Calculated properties

aqueous species Sc(C5H7O2)(OH)(H2O)3⁺, octahedral, singlet, ligand bound by 2 carbonyl O; ligand, in any protonation state: acetylacetonate by B3LYP-D4/C-PCM with 12 explicit outer waters => mean bond length from Sc to the ligand's carbonyl O 2.106 Å, mean bond length from Sc to hydroxide 1.990 Å, mean bond length from Sc to water 2.188 Å, number of hydrogen bonds donated to the outer waters 7, number of hydrogen bonds accepted from the outer waters 5